DFT results

tetragonal La5RhZn4 (space group #123) / r2SCAN / density: 6.84 g/cm³
rhombohedral LiPbP (space group #166) / r2SCAN+rVV10 / nearest neighbours (Li–P): 2.56 Å / nearest neighbours (Pb–P): 2.79 Å
monoclinic NiPt3B2 (space group #12) / r2SCAN / formation energy: -0.3 eV per atom
xanthoconite Ag3AsS3 / r2SCAN / field gradient Vzz (As): -17.6 ×10²¹ V/m² / field gradient's asymmetry (As): 0.07 / quadrupole coupling size (As): 132 MHz / highest NQR line (As): 66.2 MHz
orthorhombic RhPd5Sn2 (space group #55) / r2SCAN / volume: 16 Å³ per atom
NiRu2Pt8 (space group C2/m) / r2SCAN / mean Bader charge (Ni): 0.54 e / mean Bader charge (Ru): 0.46 e / mean Bader charge (Pt): -0.18 e
orthorhombic Sc2AgSi3 (space group #69) / r2SCAN / elastic constant (C44): 62.6 GPa / elastic constant (C55): 44.9 GPa / elastic constant (C66): 39.6 GPa
tetragonal AgSn3Se4 (space group #139) / r2SCAN+rVV10 / interband ε2 (0.5 eV): 35 / interband ε2 (0.75 eV): 14 / interband ε2 (1 eV): 9.2 / interband ε2 (1.25 eV): 7.5 / interband ε2 (1.5 eV): 13 / interband ε2 (2 eV): 26
monoclinic V2Ru2SbAs (space group #6) / r2SCAN / hole mass (along b): 0.73 m_e / hole mass (at 15° from [10−1]): 0.90 m_e / hole mass (at 15° from [101]): 1.1 m_e
rhombohedral TlAg2RhBr6 (space group #148) / r2SCAN+rVV10 / field gradient Vzz (Tl): -9.47 ×10²¹ V/m² / field gradient's asymmetry (Tl): 0.00 / field gradient Vzz (Ag): 3.19 ×10²¹ V/m² / field gradient's asymmetry (Ag): 0.00 / field gradient Vzz (Rh): 0.37 ×10²¹ V/m² / field gradient's asymmetry (Rh): 0.00
orthorhombic NbNi2Zn (space group #59) / r2SCAN / bulk modulus: 193 GPa
TbIrGe (space group Pnma) / r2SCAN / elastic constant (C11): 228 GPa / elastic constant (C12): 74.9 GPa / elastic constant (C13): 112 GPa / elastic constant (C22): 241 GPa / elastic constant (C23): 129 GPa / elastic constant (C33): 207 GPa
CaMg4In2 (space group P42/mnm) / r2SCAN / unscreened plasma energy of free electrons: 3.51 eV / least unscreened plasma energy over polarisations: 3.34 eV / lowest plasmon: 11.07 eV / plasmonic quality −ε1/ε2 at 633 nm: 0.52 / sunlight absorbed by an opaque piece: 29 % / daylight through a 10 nm film: 19 %
monoclinic Pb2CuO2BrCl (space group #8) / r2SCAN+rVV10 / electron mass within layers: 1.6 m_e / electron density of states mass: 2.2 m_e / effective density of conduction states at 300 K: 7.9e+19 per cm³ / distance to the next conduction band of its spin: 2.45 eV / hole mass: 1.5 m_e / hole mass within layers: 1.4 m_e
monoclinic Rb5KF5 (space group #12) / r2SCAN+rVV10 / formation energy: -2.6 eV per atom
cubic PdAsS (space group #198) / r2SCAN / states at the Fermi level per eV per atom of its element (Pd 4d): 0.56 / states at the Fermi level per eV per atom of its element (As 4s): 0.12 / states at the Fermi level per eV per atom of its element (As 4p): 0.23 / states at the Fermi level per eV per atom of its element (S 3p): 0.46